Relaxed structures from a DFT study of these cases:
- a Si vacancy with added H near the interface of HfSiO4 on Si(001)
- a Si vacancy near the interface of HfSiO4 on Si(001)

They can include metastable forms and reference structures, such as a clean host or a free molecule. Learned potentials proposed many of the starting structures, and made any amorphous part.

A periodic cell (H5Hf19O88Si122, charge -1), relaxed in HSE06:
234
Lattice="10.8885 0 0 0 10.8885 0 -1.2979 0.0441 32.6726" pbc="T T T"
O 1.18 3.889 0.105
O 3.579 6.764 0.107
O 9.239 1.368 0.168
Si 0.241 5.184 0.483
Si 4.814 5.725 0.462
Si 5.616 10.196 0.48
Si 8.104 2.447 0.649
Si 10.344 0.289 0.712
Si 2.542 7.88 0.748
Si 7.413 8.597 0.662
Si 2.257 2.836 0.779
Si 6.474 1.187 1.785
Si 9.318 4.128 1.758
Si 6.438 6.814 1.823
Si 3.83 4.096 1.923
Si 3.836 9.469 1.891
Si 9.176 9.516 1.907
Si 1.026 1.355 2.073
Si 1.092 6.682 2.083
Si 7.869 5.425 3.114
Si 5.172 2.625 3.17
Si 10.537 8.115 3.248
Si 10.561 2.784 3.316
Si 5.112 8.078 3.311
Si 2.448 10.824 3.257
Si 7.839 10.855 3.301
Si 2.488 5.369 3.403
Si 6.542 4.02 4.52
Si 3.788 1.323 4.599
Si 9.205 1.36 4.628
Si 9.171 6.754 4.587
Si 1.059 9.462 4.595
Si 6.486 9.465 4.641
Si 1.065 4.038 4.706
Si 3.809 6.749 4.724
Si 10.587 10.852 5.947
Si 2.421 2.639 6.008
Si 7.849 2.698 5.974
Si 5.19 5.339 5.978
Si 10.555 5.423 5.974
Si 2.412 8.129 5.995
Si 7.843 8.099 5.99
Si 5.121 10.838 5.974
Si 6.492 1.308 7.314
Si 9.212 4.046 7.341
Si 1.05 6.764 7.32
Si 9.229 9.478 7.315
Si 1.051 1.284 7.364
Si 3.803 3.991 7.35
Si 6.498 6.73 7.362
Si 3.76 9.492 7.362
Si 5.131 2.596 8.717
Si -0.317 2.673 8.693
Si 2.42 5.394 8.654
Si 7.854 5.379 8.721
Si -0.279 8.13 8.669
Si 5.12 8.109 8.705
Si 7.843 10.831 8.668
Si 2.398 10.821 8.75
Si 9.183 1.304 10.035
Si 1.08 4.035 10.023
Si 6.47 3.986 10.046
Si 9.264 6.766 10.001
Si 3.788 1.239 10.132
Si 3.734 6.76 10.057
Si 1.044 9.446 10.108
Si 6.494 9.475 10.065
Si 7.932 8.131 11.342
Si 7.801 2.618 11.422
Si 2.466 2.716 11.397
Si 5.082 5.349 11.357
Si -0.279 5.416 11.36
Si -0.357 10.835 11.396
Si 2.375 8.06 11.499
Si 5.111 10.713 11.549
Si 6.613 6.638 12.548
Si 1.069 1.322 12.64
Si 9.246 4.013 12.636
Si 3.708 4.136 12.839
Si 9.168 9.514 12.813
Si 6.41 1.301 12.854
Si 1.036 6.673 12.852
Si 3.747 9.302 12.989
H 5.871 7.564 13.446
Si -0.267 2.694 13.947
Si 7.887 5.34 13.984
Si 2.388 10.895 14.039
Si -0.342 8.135 14.125
Si 5.082 2.769 14.183
Si 7.73 10.809 14.226
Si 2.544 5.591 14.312
Si 4.526 8.168 15.053
Si 9.15 1.477 15.271
Si 1.024 4.093 15.321
Si 9.012 6.859 15.377
Si 1.022 9.594 15.412
Si 3.61 1.437 15.479
Si 6.458 4.207 15.493
Si 6.404 9.577 15.818
Si 5.454 6.269 16.201
Si -0.553 5.331 16.491
Si -0.264 0.256 16.571
Si 2.836 8.784 16.709
Si 1.914 2.502 16.817
Si 8.227 3.067 16.768
Si 4.89 0.109 16.896
Si 7.29 7.615 16.887
O 9.299 4.248 17.167
O 0.819 1.315 17.259
H 4.484 6.061 17.317
O 0.249 6.2 17.608
H 9.89 10.43 17.644
O 3.752 9.945 17.664
O 8.135 2.173 18.105
O 2.271 8.101 18.096
O 5.326 1.074 18.152
O 2.295 2.997 18.319
O 7.642 7.493 18.491
Hf 0.684 7.254 19.141
O 3.188 0.797 19.741
Si 4.805 1.151 19.666
O 9.98 8.612 19.706
O -0.303 0.55 19.802
Hf 3.289 9.53 19.804
Hf 8.853 1.827 19.92
Hf 1.553 2.211 19.997
O 9.874 5.961 20.007
O 4.207 7.842 20.088
O 1.337 9.356 20.082
O -0.111 3.331 20.153
O 4.393 5.161 20.243
O 1.988 6.351 20.239
O 7.554 0.466 20.292
O 5.144 2.57 20.324
Hf 8.317 7.342 20.33
Si -0.169 9.921 20.399
O 5.247 10.635 20.442
O 8.352 3.729 20.465
Si 9.746 4.477 20.721
Si 3.543 6.478 20.688
Si 4.269 3.756 21.031
O 2.726 3.322 21.083
O 7.639 9.048 21.238
Si 6.668 10.425 21.403
O 7.115 6.29 21.664
O 1.402 1.058 21.902
O 3.175 9.841 22.021
O -0.487 9.936 21.979
O 9.35 1.699 22.097
O 9.985 4.806 22.299
O 3.598 6.673 22.273
O 9.325 7.438 22.363
O 4.905 4.003 22.535
O 6.945 0.603 22.642
O 5.762 9.297 22.561
Si 2.684 0.371 22.692
O 3.846 1.431 22.925
Si 8.042 1.707 23.111
Si 9.688 6.107 23.223
Hf 7.363 8.061 23.151
Hf -0.161 0.425 23.263
Hf 6.599 5.106 23.319
Hf 4.143 8.266 23.285
O 7.334 3.137 23.363
O 5.749 7.015 23.849
O 2.11 8.026 24.03
O 1.868 0.055 24.074
O 8.284 5.955 24.063
Hf 4.617 2.743 24.195
O 0.07 6.23 24.189
O 8.93 1.025 24.335
O 7.866 9.168 24.649
Si 1.365 6.859 24.891
O -0.214 10.058 24.919
O 5.692 1.343 25.016
O 5.672 4.432 25.185
O 2.448 5.701 25.249
O 3.987 9.245 25.167
O 3.056 3.165 25.329
Hf 1.758 9.478 25.691
Hf 8.887 10.346 25.773
Si 2.551 4.416 26.223
O 0.978 7.732 26.194
Si 5.929 1.119 26.572
Si 4.535 9.295 26.695
O 7.463 0.695 26.911
O -1.042 1.188 26.97
O 1.101 4.268 26.953
O 5.644 8.176 27.071
O 5.083 10.752 27.077
Hf 5.736 4.44 27.216
O 1.221 10.661 27.193
O 5.647 2.512 27.304
O 9.003 9.203 27.4
O 3.611 4.625 27.463
O 3.176 9.136 27.536
Si 0.223 0.776 27.83
O 7.65 4.711 27.759
O 1.141 2.008 28.424
Si 5.808 7.658 28.622
Hf 8.424 1.086 28.676
O 5.208 6.147 28.658
Hf 0.616 4.085 28.793
O 9.586 3.193 28.903
Si 8.496 8.893 28.891
Si 8.661 4.577 29.009
O 7.396 7.691 28.974
O 3.545 0.836 29.104
O -0.911 5.588 29.084
O -0.57 0.283 29.188
O 7.864 10.26 29.47
Si 2.314 1.684 29.607
O 5.27 3.808 29.574
O 4.92 8.564 29.598
Hf 3.698 5.032 29.719
O 1.625 5.702 29.662
Hf 3.358 9.766 29.689
O 7.189 2.064 29.779
O -1.075 8.487 29.819
O 2.419 3.298 29.908
O 1.622 8.772 29.943
Si 6.566 3.376 30.446
O 7.741 4.526 30.351
Hf 0.174 6.989 30.426
O 1.574 0.659 30.629
Hf 0.198 10.079 30.755
O 3.969 5.358 31.613
O 3.841 10.221 31.6
O -0.937 6.058 31.751
O 6.135 3.143 31.975
H 6.536 8.238 31.966
O 0.416 8.39 32.071
O -1.043 10.74 32.071
H 1.65 2.181 32.35

A periodic cell (H5Hf19O88Si122, charge -1), relaxed in HSE06:
234
Lattice="10.8885 0 0 0 10.8885 0 -1.2979 0.0441 32.6726" pbc="T T T"
O 1.195 3.902 0.116
O 3.593 6.78 0.112
O 9.254 1.385 0.175
Si 0.251 5.195 0.488
Si 4.825 5.737 0.457
Si 5.622 10.207 0.478
Si 10.356 0.303 0.719
Si 8.116 2.461 0.652
Si 2.549 7.893 0.746
Si 7.425 8.615 0.667
Si 2.273 2.85 0.786
Si 6.486 1.201 1.788
Si 9.33 4.141 1.764
Si 6.45 6.827 1.823
Si 3.846 4.114 1.929
Si 3.844 9.482 1.893
Si 9.187 9.533 1.916
Si 1.041 1.37 2.079
Si 1.103 6.697 2.087
Si 7.884 5.443 3.12
Si 5.19 2.643 3.176
Si 10.577 2.801 3.323
Si 5.125 8.094 3.314
Si 10.553 8.134 3.254
Si 2.464 10.841 3.265
Si 7.852 10.875 3.309
Si 2.504 5.39 3.408
Si 6.559 4.037 4.53
Si 3.806 1.342 4.605
Si 9.222 1.38 4.637
Si 9.187 6.774 4.593
Si 1.076 9.481 4.605
Si 6.498 9.485 4.645
Si 1.084 4.059 4.71
Si 3.825 6.768 4.735
Si 2.441 2.662 6.013
Si 7.87 2.72 5.987
Si 5.207 5.355 5.99
Si 10.576 5.446 5.979
Si 7.857 8.121 5.994
Si 2.432 8.153 6.009
Si 5.141 10.861 5.983
Si 10.605 10.873 5.959
Si 6.514 1.329 7.329
Si 9.236 4.073 7.349
Si 1.068 6.786 7.331
Si 9.239 9.501 7.322
Si 1.074 1.311 7.372
Si 3.826 4.001 7.368
Si 6.514 6.754 7.369
Si 3.783 9.52 7.376
Si 5.16 2.61 8.748
Si -0.296 2.697 8.702
Si 2.444 5.415 8.661
Si 7.877 5.409 8.725
Si 5.142 8.136 8.719
Si -0.263 8.159 8.674
Si 7.859 10.849 8.687
Si 2.428 10.86 8.763
Si 9.202 1.332 10.043
Si 1.11 4.056 10.032
Si 9.274 6.804 10.009
Si 6.505 4.018 10.061
Si 3.749 6.787 10.064
Si 1.058 9.493 10.098
Si 6.512 9.493 10.095
Si 3.831 1.242 10.18
Si -0.279 5.432 11.346
Si 7.822 2.637 11.439
Si 2.502 2.743 11.415
Si 5.133 5.407 11.364
Si 7.957 8.164 11.379
Si -0.329 10.876 11.403
Si 2.396 8.122 11.48
Si 5.135 10.684 11.627
Si 9.28 4.031 12.647
Si 6.633 6.687 12.606
Si 1.124 1.333 12.654
Si 3.795 4.154 12.832
Si 0.993 6.771 12.792
Si 9.19 9.58 12.828
Si 6.448 1.315 12.884
Si 3.762 9.217 13.089
H 5.917 7.597 13.539
Si -0.164 2.767 13.95
Si 7.913 5.344 14
Si -0.343 8.195 14.146
Si 2.419 10.887 14.064
Si 5.117 2.775 14.223
Si 2.499 5.626 14.182
Si 7.805 10.883 14.272
Si 3.936 7.499 14.985
Si 9.239 1.569 15.264
Si 1.081 4.155 15.39
Si 9.021 6.886 15.374
Si 3.642 1.421 15.5
Si 6.505 4.205 15.528
Si 1.012 9.654 15.455
Si 6.42 9.568 15.665
Si 5.525 6.248 16.27
Si -0.543 5.385 16.514
Si -0.244 0.336 16.609
Si 2.753 8.695 16.723
Si 8.276 3.095 16.775
Si 7.297 7.707 16.834
Si 4.94 10.901 16.828
Si 1.988 2.524 16.854
O 9.332 4.289 17.195
O 0.853 1.374 17.335
H 4.654 5.998 17.462
O 0.268 6.26 17.616
O 3.809 9.797 17.561
H 9.875 10.516 17.656
O 5.321 0.966 18.123
O 8.167 2.18 18.095
O 2.205 8.141 18.175
O 2.368 3.027 18.348
O 7.61 7.518 18.454
Hf 0.627 7.241 19.219
Si 4.775 1.088 19.62
O 3.151 0.725 19.666
O 9.931 8.61 19.722
O -0.322 0.527 19.814
Hf 3.242 9.469 19.764
Hf 8.83 1.807 19.922
Hf 1.526 2.166 19.958
O 9.838 5.948 19.987
O -0.124 3.314 20.126
O 4.176 7.799 20.097
O 4.345 5.116 20.235
O 1.295 9.31 20.153
O 7.519 0.456 20.286
O 5.094 2.517 20.272
O 1.954 6.325 20.278
Hf 8.259 7.335 20.299
Si -0.206 9.904 20.429
O 5.212 10.597 20.438
O 8.334 3.713 20.462
Si 9.732 4.458 20.702
Si 3.516 6.437 20.705
Si 4.233 3.699 21.005
O 2.694 3.254 21.079
O 7.6 9.031 21.221
Si 6.632 10.409 21.397
O 7.073 6.277 21.639
O 1.384 1.018 21.879
O 3.157 9.804 22.014
O -0.549 9.929 22.003
O 9.331 1.692 22.096
O 9.988 4.794 22.275
O 3.597 6.63 22.289
O 9.295 7.415 22.336
O 4.888 3.954 22.501
O 6.924 0.585 22.636
O 5.742 9.283 22.567
Si 2.665 0.335 22.676
O 3.827 1.393 22.918
Si 8.017 1.693 23.106
Hf 7.344 8.044 23.14
Si 9.666 6.089 23.199
Hf -0.18 0.423 23.267
Hf 6.565 5.09 23.293
Hf 4.121 8.248 23.279
O 7.308 3.121 23.354
O 5.737 6.999 23.846
O 8.26 5.925 24.031
O 2.085 8.014 24.018
O 1.848 0.035 24.063
Hf 4.598 2.716 24.174
O 0.04 6.226 24.176
O 8.906 1.014 24.333
O 7.859 9.144 24.641
Si 1.34 6.846 24.879
O -0.231 10.054 24.922
O 5.68 1.331 25.011
O 5.648 4.417 25.165
O 2.423 5.687 25.233
O 3.965 9.224 25.165
O 3.042 3.152 25.316
Hf 1.737 9.466 25.683
Hf 8.865 10.332 25.767
Si 2.54 4.404 26.208
O 0.959 7.718 26.186
Si 5.915 1.111 26.568
Si 4.517 9.285 26.692
O 7.446 0.68 26.91
O 1.092 4.257 26.946
O -1.056 1.179 26.965
O 5.634 8.174 27.069
O 5.061 10.747 27.068
Hf 5.725 4.433 27.193
O 1.212 10.656 27.185
O 5.641 2.506 27.3
O 3.603 4.618 27.448
O 8.991 9.195 27.398
O 3.164 9.125 27.541
O 7.639 4.709 27.744
Si 0.211 0.769 27.823
O 1.129 2.002 28.42
O 5.199 6.138 28.648
Si 5.798 7.65 28.618
Hf 8.413 1.081 28.67
Hf 0.606 4.081 28.785
O 9.576 3.194 28.89
Si 8.485 8.888 28.89
Si 8.651 4.578 28.993
O 7.386 7.686 28.973
O 3.533 0.829 29.102
O -0.919 5.588 29.077
O -0.58 0.278 29.183
O 7.856 10.255 29.47
Si 2.303 1.68 29.602
O 5.259 3.8 29.578
O 4.911 8.552 29.599
Hf 3.694 5.026 29.711
O 1.618 5.699 29.656
Hf 3.353 9.76 29.687
O 7.185 2.062 29.78
O -1.084 8.484 29.819
O 2.409 3.295 29.899
O 1.614 8.771 29.941
O 7.733 4.529 30.337
Si 6.563 3.376 30.442
Hf 0.169 6.988 30.419
O 1.563 0.661 30.631
Hf 0.19 10.08 30.752
O 3.966 5.365 31.606
O 3.842 10.224 31.6
O -0.935 6.061 31.752
O 6.145 3.153 31.978
H 6.553 8.257 31.972
O 0.417 8.392 32.069
O -1.038 10.744 32.078
H 1.666 2.196 32.357

A periodic cell (H5Hf19O88Si122, charge -2, net moment 1 μB), relaxed in HSE06:
234
Lattice="10.8885 0 0 0 10.8885 0 -1.2979 0.0441 32.6726" pbc="T T T"
O 1.201 3.929 0.105
O 3.591 6.806 0.095
O 9.256 1.413 0.166
Si 0.25 5.216 0.486
Si 4.823 5.762 0.452
Si 5.623 10.235 0.466
Si 10.355 0.33 0.717
Si 8.116 2.485 0.651
Si 2.549 7.916 0.741
Si 7.427 8.645 0.66
Si 2.277 2.878 0.783
Si 6.486 1.227 1.783
Si 9.329 4.169 1.758
Si 6.45 6.857 1.813
Si 3.847 4.143 1.928
Si 3.842 9.517 1.875
Si 9.188 9.561 1.914
Si 1.043 1.398 2.072
Si 1.103 6.722 2.082
Si 7.887 5.475 3.113
Si 5.193 2.672 3.172
Si 7.854 0.017 3.306
Si 10.58 2.832 3.316
Si 5.125 8.134 3.297
Si 10.556 8.163 3.251
Si 2.468 10.871 3.258
Si 2.506 5.421 3.407
Si 6.563 4.071 4.523
Si 3.809 1.371 4.602
Si 9.225 1.413 4.631
Si 9.19 6.804 4.59
Si 1.08 9.512 4.601
Si 6.498 9.516 4.639
Si 1.084 4.088 4.707
Si 3.826 6.815 4.719
Si 10.61 0.018 5.951
Si 2.445 2.696 6.009
Si 7.874 2.752 5.981
Si 5.213 5.408 5.967
Si 10.578 5.476 5.98
Si 2.433 8.186 6.009
Si 7.86 8.153 5.989
Si 5.144 10.891 5.983
Si 6.518 1.365 7.323
Si 3.831 4.066 7.333
Si 1.067 6.818 7.333
Si 9.244 9.534 7.312
Si 1.08 1.339 7.369
Si 9.239 4.102 7.352
Si 6.521 6.785 7.367
Si 3.787 9.55 7.379
Si -0.289 2.724 8.703
Si 5.161 2.687 8.701
Si 7.884 5.441 8.732
Si 2.452 5.451 8.66
Si -0.265 8.194 8.675
Si 5.149 8.162 8.72
Si 7.863 10.876 8.68
Si 2.436 10.897 8.764
Si 9.209 1.351 10.042
Si 1.114 4.09 10.032
Si 9.273 6.84 10.024
Si 3.855 1.332 10.118
Si 6.508 4.048 10.062
Si 3.756 6.817 10.073
Si 1.074 9.507 10.101
Si 6.507 9.537 10.089
Si 7.826 2.653 11.437
Si 2.507 2.768 11.402
Si 5.136 5.428 11.379
Si -0.261 5.469 11.357
Si 7.933 8.189 11.393
Si -0.321 10.886 11.399
Si 2.44 8.179 11.496
Si 5.095 10.765 11.546
Si 1.153 1.328 12.646
Si 9.298 4.039 12.639
Si 6.629 6.7 12.641
Si 3.801 4.156 12.843
Si 1.039 6.796 12.801
Si 9.198 9.584 12.829
Si 6.448 1.312 12.86
Si 3.9 9.249 13.042
H 5.909 7.56 13.618
Si -0.16 2.743 13.932
Si 7.925 5.335 14.003
Si 2.474 10.858 14.011
Si -0.327 8.195 14.147
Si 5.129 2.759 14.222
Si 2.505 5.607 14.213
Si 7.793 10.866 14.267
Si 3.951 7.369 15.077
Si 9.268 1.525 15.255
Si 1.081 4.115 15.379
Si 9.042 6.87 15.379
Si 1.079 9.63 15.43
Si 3.652 1.385 15.49
Si 6.533 4.168 15.533
Si 6.413 9.516 15.64
Si 5.535 6.146 16.382
Si -0.529 5.353 16.512
Si -0.193 0.295 16.595
Si 2.765 8.602 16.724
Si 2.002 2.495 16.842
Si 8.301 3.056 16.754
Si 7.294 7.666 16.828
Si 4.94 10.846 16.814
O 9.34 4.261 17.196
O 0.872 1.348 17.368
O 0.277 6.214 17.636
O 3.817 9.736 17.566
H 9.924 10.462 17.634
H 4.852 5.829 17.673
O 5.312 0.919 18.116
O 8.18 2.151 18.087
O 2.172 8.153 18.216
O 2.378 3.015 18.339
O 7.62 7.506 18.46
Hf 0.612 7.213 19.226
Si 4.762 1.057 19.607
O 3.137 0.693 19.656
O 9.924 8.591 19.733
Hf 3.217 9.438 19.725
O -0.332 0.506 19.817
Hf 8.821 1.789 19.91
Hf 1.51 2.133 19.913
O 9.822 5.926 19.996
O -0.138 3.289 20.121
O 4.153 7.779 20.125
O 4.32 5.095 20.247
O 1.286 9.295 20.198
O 7.514 0.438 20.288
O 5.076 2.49 20.261
O 1.931 6.299 20.301
Hf 8.252 7.322 20.291
Si -0.216 9.885 20.44
O 5.202 10.578 20.442
O 8.321 3.69 20.468
Si 9.721 4.433 20.703
Si 3.492 6.414 20.723
Si 4.207 3.667 20.994
O 2.673 3.213 21.062
O 7.588 9.014 21.224
Si 6.621 10.394 21.392
O 7.057 6.262 21.642
O 1.366 0.996 21.879
O 3.152 9.79 22.036
O -0.581 9.918 22.012
O 9.318 1.684 22.103
O 9.981 4.771 22.278
O 3.579 6.603 22.309
O 9.282 7.395 22.349
O 4.868 3.929 22.493
O 6.91 0.569 22.635
O 5.734 9.267 22.572
Si 2.647 0.32 22.677
O 3.806 1.383 22.927
Si 7.998 1.681 23.103
Hf 7.33 8.029 23.138
Si 9.651 6.064 23.202
Hf -0.196 0.419 23.259
Hf 6.543 5.083 23.276
Hf 4.1 8.243 23.266
O 7.278 3.103 23.355
O 5.727 6.984 23.845
O 8.245 5.889 24.032
O 2.06 8.009 24.018
O 1.83 10.919 24.069
Hf 4.59 2.703 24.167
O 0.023 6.204 24.185
O 8.883 1.005 24.336
O 7.847 9.124 24.648
Si 1.321 6.839 24.879
O -0.248 10.047 24.924
O 5.67 1.319 25.013
O 5.631 4.408 25.167
O 2.413 5.687 25.233
O 3.948 9.213 25.161
O 3.034 3.149 25.313
Hf 1.717 9.461 25.676
Hf 8.848 10.325 25.76
Si 2.534 4.401 26.203
O 0.941 7.712 26.186
Si 5.902 1.104 26.569
Si 4.502 9.278 26.685
O 7.433 0.672 26.914
O 1.086 4.257 26.943
O -1.068 1.183 26.963
O 5.623 8.171 27.064
O 5.047 10.739 27.067
Hf 5.714 4.427 27.185
O 1.203 10.659 27.181
O 5.631 2.499 27.302
O 3.595 4.618 27.444
O 8.983 9.198 27.401
O 3.152 9.119 27.539
O 7.631 4.71 27.735
Si 0.201 0.772 27.817
O 1.117 2.006 28.417
O 5.193 6.139 28.644
Si 5.79 7.651 28.613
Hf 8.405 1.082 28.667
Hf 0.598 4.088 28.782
O 9.569 3.2 28.885
Si 8.477 8.892 28.891
Si 8.644 4.585 28.984
O 7.378 7.689 28.971
O 3.519 0.836 29.09
O -0.926 5.594 29.068
O -0.588 0.28 29.179
O 7.847 10.259 29.471
Si 2.291 1.686 29.597
O 5.25 3.801 29.575
O 4.904 8.553 29.594
Hf 3.687 5.032 29.709
O 1.611 5.706 29.651
Hf 3.349 9.767 29.68
O 7.18 2.07 29.776
O -1.092 8.491 29.819
O 2.401 3.301 29.893
O 1.61 8.782 29.938
O 7.725 4.539 30.327
Si 6.557 3.385 30.438
Hf 0.166 7 30.418
O 1.554 0.673 30.631
Hf 0.183 10.091 30.753
O 3.959 5.381 31.599
O 3.849 10.247 31.583
O -0.943 6.078 31.744
O 6.141 3.17 31.973
H 6.559 8.291 31.964
O 0.408 8.407 32.063
O -1.044 10.766 32.072
H 1.675 2.229 32.352

A periodic cell (H5Hf19O88Si122, charge -3), relaxed in HSE06:
234
Lattice="10.8885 0 0 0 10.8885 0 -1.2979 0.0441 32.6726" pbc="T T T"
O 1.198 3.949 0.096
O 3.585 6.824 0.077
O 9.256 1.433 0.158
Si 0.245 5.233 0.489
Si 4.817 5.782 0.453
Si 5.623 10.256 0.464
Si 10.352 0.35 0.717
Si 8.115 2.502 0.652
Si 2.548 7.932 0.742
Si 7.426 8.666 0.66
Si 2.274 2.9 0.782
Si 6.484 1.248 1.784
Si 9.325 4.188 1.759
Si 6.447 6.879 1.812
Si 3.844 4.164 1.928
Si 3.839 9.541 1.865
Si 9.187 9.582 1.915
Si 1.041 1.419 2.07
Si 1.101 6.74 2.082
Si 7.886 5.497 3.114
Si 5.194 2.696 3.173
Si 2.468 0.004 3.256
Si 7.853 0.04 3.306
Si 10.579 2.853 3.315
Si 5.119 8.163 3.29
Si 10.556 8.184 3.253
Si 2.505 5.444 3.409
Si 6.563 4.095 4.526
Si 3.81 1.393 4.601
Si 9.223 1.437 4.632
Si 9.19 6.825 4.593
Si 1.082 9.533 4.601
Si 6.494 9.539 4.636
Si 1.081 4.111 4.709
Si 3.822 6.847 4.714
Si 10.612 0.041 5.947
Si 5.146 0.028 5.985
Si 2.447 2.721 6.007
Si 7.876 2.776 5.987
Si 5.218 5.449 5.958
Si 10.58 5.499 5.988
Si 2.428 8.208 6.017
Si 7.856 8.177 5.986
Si 6.519 1.391 7.331
Si 3.831 4.113 7.312
Si 1.06 6.845 7.349
Si 9.244 9.554 7.303
Si 1.083 1.361 7.364
Si 9.24 4.126 7.362
Si 6.529 6.809 7.376
Si 3.793 9.567 7.38
Si -0.282 2.747 8.705
Si 5.177 2.765 8.677
Si 2.465 5.485 8.666
Si -0.296 8.209 8.686
Si 5.155 8.183 8.732
Si 7.868 10.886 8.678
Si 2.438 0.03 8.755
Si 7.895 5.47 8.75
Si 9.211 1.368 10.037
Si 1.113 4.129 10.03
Si 3.853 1.417 10.051
Si 6.498 4.111 10.089
Si 3.785 6.824 10.095
Si 9.232 6.886 10.08
Si 1.071 9.516 10.081
Si 6.528 9.546 10.099
Si 7.84 2.694 11.422
Si 2.508 2.799 11.387
Si -0.249 5.509 11.368
Si -0.32 10.89 11.385
Si 5.095 10.867 11.434
Si 5.209 5.525 11.466
Si 7.807 8.121 11.503
Si 2.475 8.232 11.472
Si 1.152 1.348 12.622
Si 9.283 4.09 12.646
Si 6.457 1.336 12.826
Si 3.836 4.163 12.822
Si 1.098 6.824 12.801
Si 9.207 9.542 12.787
Si 4.019 9.344 12.876
Si 6.346 6.941 12.974
Si -0.172 2.749 13.899
Si 7.852 5.409 13.936
Si 2.525 10.849 13.9
Si -0.299 8.193 14.14
Si 5.157 2.762 14.223
Si 2.531 5.569 14.215
Si 7.858 10.887 14.2
H 5.585 8.949 14.858
Si 4.012 7.141 15.198
Si 9.338 1.48 15.257
Si 3.665 1.345 15.446
Si 1.105 4.066 15.361
Si 9.099 6.807 15.352
Si 1.19 9.591 15.365
Si 6.61 4.136 15.52
Si 6.61 9.588 15.775
Si -0.488 5.297 16.505
Si 5.575 6.001 16.527
Si -0.095 0.226 16.56
Si 8.347 3.008 16.732
Si 2.786 8.453 16.695
Si 2.035 2.456 16.821
Si 7.352 7.548 16.813
Si 4.913 10.82 16.828
O 9.381 4.211 17.206
O 0.914 1.305 17.388
O 3.858 9.65 17.545
H 10.018 10.374 17.59
O 0.294 6.161 17.654
H 5.199 5.669 17.933
O 5.302 0.896 18.118
O 8.2 2.103 18.075
O 2.116 8.202 18.234
O 2.399 2.993 18.324
O 7.669 7.495 18.455
Hf 0.604 7.189 19.219
O 3.133 0.661 19.645
Si 4.755 1.034 19.611
O 9.93 8.575 19.744
Hf 3.194 9.41 19.676
O -0.329 0.484 19.815
Hf 8.826 1.769 19.896
Hf 1.504 2.103 19.868
O 9.814 5.904 20.003
O -0.141 3.266 20.115
O 4.136 7.764 20.119
O 7.523 0.415 20.286
O 5.066 2.469 20.264
O 4.306 5.079 20.26
O 1.921 6.28 20.304
Hf 8.26 7.308 20.29
O 1.293 9.285 20.259
O 5.205 10.566 20.447
O 8.319 3.667 20.464
Si -0.211 9.869 20.453
Si 9.719 4.409 20.7
Si 3.48 6.401 20.726
O 2.659 3.179 21.043
Si 4.189 3.644 20.992
O 7.585 8.996 21.224
Si 6.623 10.381 21.389
O 7.053 6.247 21.643
O 1.358 0.976 21.88
O -0.608 9.914 22.02
O 9.316 1.68 22.108
O 3.162 9.784 22.067
O 9.978 4.748 22.278
O 3.572 6.599 22.313
O 9.279 7.376 22.355
O 4.851 3.913 22.493
O 6.907 0.559 22.631
O 5.738 9.256 22.578
Si 2.639 0.312 22.685
O 3.791 1.382 22.938
Si 7.991 1.674 23.099
Hf 7.325 8.016 23.137
Si 9.645 6.041 23.202
Hf -0.204 0.417 23.255
Hf 6.531 5.076 23.267
Hf 4.089 8.246 23.259
O 7.263 3.093 23.352
O 5.725 6.971 23.844
O 8.24 5.862 24.031
O 2.046 8.006 24.02
O 1.82 0.032 24.081
Hf 4.584 2.697 24.17
O 0.017 6.187 24.188
O 8.871 1 24.339
O 7.844 9.109 24.652
Si 1.31 6.834 24.879
O -0.257 10.043 24.927
O 5.667 1.311 25.014
O 5.623 4.402 25.171
O 2.409 5.688 25.233
O 3.94 9.208 25.159
O 3.026 3.147 25.317
Hf 1.706 9.457 25.675
Hf 8.839 10.32 25.756
Si 2.53 4.402 26.204
O 0.928 7.706 26.187
Si 5.896 1.1 26.57
Si 4.492 9.275 26.683
O 7.427 0.669 26.917
O 1.081 4.261 26.944
O 9.814 1.186 26.962
O 5.618 8.171 27.062
O 5.04 10.736 27.067
Hf 5.708 4.424 27.186
O 1.198 10.664 27.178
O 5.625 2.495 27.302
O 3.592 4.621 27.443
O 8.979 9.2 27.402
O 3.142 9.117 27.536
O 7.628 4.711 27.73
Si 0.197 0.776 27.815
O 1.111 2.011 28.415
O 5.189 6.143 28.644
Si 5.786 7.655 28.611
Hf 8.402 1.085 28.666
Hf 0.595 4.096 28.783
O 9.565 3.204 28.883
Si 8.475 8.895 28.893
Si 8.641 4.59 28.98
O 7.374 7.693 28.969
O 3.513 0.845 29.083
O -0.929 5.599 29.063
O -0.592 0.284 29.177
O 7.843 10.262 29.472
Si 2.286 1.693 29.595
O 5.247 3.806 29.57
O 1.609 5.712 29.649
O 4.9 8.559 29.59
Hf 3.684 5.039 29.712
Hf 3.348 9.777 29.684
O 7.177 2.077 29.771
O -1.094 8.497 29.819
O 2.397 3.307 29.89
O 1.611 8.792 29.94
O 7.721 4.546 30.321
Si 6.554 3.392 30.436
Hf 0.168 7.011 30.426
O 1.552 0.681 30.63
Hf 0.178 10.1 30.759
O 3.955 5.394 31.596
O 3.856 10.264 31.573
O -0.947 6.091 31.738
O 6.137 3.181 31.968
H 6.557 8.315 31.962
O 0.4 8.421 32.062
O -1.05 10.787 32.066
H 1.67 2.252 32.348
